- orthorhombic K₂NaLiTeSe (#24): HSE06 calculated direct band gap 3.079 eV